Computed values

Crystal, Symmetry, Theory, Remark, Net magnetic moment [μB per atom]
MoV3C4, P63/mmc, DFT-r2SCAN, the magnetic order is undecided, 0.05